## c-Si, complex formed by fluorine in an interstitial position and a single vacancy, charge 0, spin 1/2, about Cs symmetry, nucleus: F with 1 Si at 1.64 Å, part of the defect, 2.88 Å from the atom with the most spin
HSE06 results
net spin on the atom (in its Voronoi cell): 0.040 electrons
net s spin on the atom (in its PAW sphere): 0.001 electrons
net p spin on the atom (in its PAW sphere): 0.008 electrons

## 4H-SiC in P63mc, complex formed by a silicon vacancy and a nitrogen substitutional on carbon, 4H polytype, charge -2, spin 1/2, on the hexagonal site of C and the quasi-cubic site of Si, about C1 symmetry, nucleus: C with 3 Si at 1.83 to 1.84 Å, with the most spin
r2SCAN on HSE06 geometries results
net spin on the atom (in its Voronoi cell): 0.666 electrons